Calculated properties

Compound; Space group; System; Theory; Remark; Result; measured
La₂VNiO₆; R3̄; biaxial ε_∥ = +1%, (0001) plane; PBEsol; not the ground state; "near-Fermi-level density of states (DOS, window half-width ≈ 0.2 eV) 0.544 states/eV per atom; spin polarization near E_F 34.85 %; maximum local spin moment 1.349 μB; strain energy 1.924 meV per atom; average in-plane stress (σ_xx + σ_yy)/2 (tensile > 0) 2.978 GPa"; -
Mo₂Ru₇Co₃; Pm; +6.75% shear, axes [100] and [010]; PBEsol; -; magnetization M 0.03 Bohr magnetons per atom; -
Cs₂InBr₅; P4/mmm; -; r²SCAN+SOC; -; calculated VBM–CBM gap 2.28 eV; -
zircon-type LuVO4; I41/amd; -1.5% biaxial strain in the (001) plane; HSE06; -; calculated VBM–CBM gap 4.54 eV; unstrained LuVO4 (I41/amd): band gap = 3.8 eV (single crystal)
Fe₂Ni₉Pb; P4/mmm; -; PBEsol; -; "near-Fermi-level density of states (DOS, window half-width ≈ 0.4 eV) 0.832 states/eV per atom; spin polarization near E_F -42.19 %; maximum local spin moment 2.850 μB; magnetocrystalline anisotropy energy (positive for an easy axis) 0.007 meV per atom; magnetocrystalline anisotropy energy per unit volume (positive values favor an easy axis) 0.101 MJ/m³; orbital magnetic moment of the most magnetic element 0.052 μB"; -
Bi2TeO6; Aea2; -; HSE06; -; calculated smallest direct gap 2.776 eV; -
Cs₂KYBr₆; Fm3̄m; biaxial ε_∥ = +1.2%, (001) plane; r2SCAN; -; volume 41.6 Å³/atom; -
Cs₂ZnClI₃; Immm; -; rSCAN; -; orientationally averaged effective hole mass (harmonic average) 4.068 mₑ; -
Cd2STe; R3m; R3m order with 50% unlike pairs; HSE06; -; "a 4.396 Å; length of lattice vector c 43.31 Å; crystal density 5.285 g/cc; nearest-neighbor distance averaged over all atoms 2.626 Å"; -
As₈SeS₅Te₆; Pm; -; r²SCAN+D3(BJ); -; orientationally averaged effective hole mass (harmonic average) 0.439 mₑ; -
C₁₄H₁₀Br₂; P2₁/c; external pressure of 0.5 GPa; rVV10; -; average electron effective mass 2.62 mₑ; -
ordered SnS₁.₅Se₀.₅; C2/m; -; DD-RSH-CAM; -; calculated VBM–CBM gap 1.97 eV; -
SnMoSe₄; Cm; -; r²SCAN+rVV10; -; near-Fermi-level density of states (DOS, window half-width ≈ 0.2 eV) 0.410 states/eV per atom; -
TiAgZn2; Fm-3m; -; MACE-MPA-0 (machine-learned potential); -; "polycrystalline longitudinal sound velocity 4.776 km/s; isotropic aggregate V_S 2.713 km/s; Debye temperature from elastic wave velocities 359.5 K"; -
B8 barium oxide; -; -; r²SCANh; -; volume 20.4 Å³/atom; -
hexagonal Gd2O3; P-3m1; +5.4% shear strain between [11-20] and [1-100]; HSE06+BSE; doubtful; "binding energy E_bind of the lowest momentum-direct exciton 0.620 eV; index of refraction at 589 nm (excitons included) 2.106"; unstrained Gd2O3 (Ia-3): refractive index = 1.96
NbMoWReSe₈; Pmm2; -; GFN1-xTB (tight binding); -; near-Fermi-level density of states (DOS, window half-width ≈ 0.4 eV) 0.476 states/eV per atom; -
F; Cmce; at 4 GPa; r²SCAN+D3(BJ); -; calculated VBM–CBM gap 3.67 eV; -
C₈H₆N₂O₂Se₄; P1̄; external pressure of 1.5 GPa; HSE06+D3(BJ); -; calculated VBM–CBM gap 1.08 eV; -
Ta3Co3Cu4; P3m1; -; PBEsol; -; formation energy 0.29 eV per atom; -
Rb₂WClI₂Br₃; Fmm2; -; PBEsol; -; volume 33.1 Å³/atom; -
PdPbS₄; P2/m; using the PdSnS₄ cell parameters; HSE06+D3(BJ); -; near-Fermi-level density of states (DOS, window half-width ≈ 0.2 eV) 0.028 states/eV per atom; -
RbYBiH; R3m; -; r2SCAN; doubtful; average electron effective mass 1.56 mₑ; -
Pt₃S₄; C2/m; -; rev-vdW-DF2; -; formation energy -0.25 eV per atom; -
Pb₃HgSe₄; P1; -; HSE06; doubtful: it includes the strain energy of another functional's geometry; formation energy -0.49 eV per atom; -
Pd2AgSb; P4/mmm; -; r2SCAN; -; volume 17.3 Å³/atom; -
BaAl2Fe2O7; P63/m; at 4.5 GPa; HSE06; -; average electron effective mass 3.02 mₑ; -
SrAgAl₃Ga₃; P4mm; biaxial ε_∥ = -1%, (100) plane; vdW-DF2; -; calculated VBM–CBM gap 0.00 eV; -
PdCo₂Pt₅Ni₂; P2/m; -; PBEsol; -; "near-Fermi-level density of states (DOS, window half-width ≈ 0.2 eV) 1.181 states/eV per atom; spin polarization near E_F -46.94 %; maximum local spin moment 1.927 μB"; -
Ba₃Tb₂O₅Cl₂; I4/mmm; biaxial ε_∥ = -1.2%, (110) plane; HSE06; -; magnetization M 1.00 Bohr magnetons per atom; -
TlNiScF₆; P312; -; CHGNet 0.3.0 (machine-learned potential); -; lowest zone-center optical phonon frequency (negative if imaginary) 30.85 cm⁻¹; -
MnFe3Co3Pt; P4mm; -3% biaxial strain in the (001) plane, other dimensions held; LDA; "not the ground state; doubtful"; magnetization M 0.44 Bohr magnetons per atom; -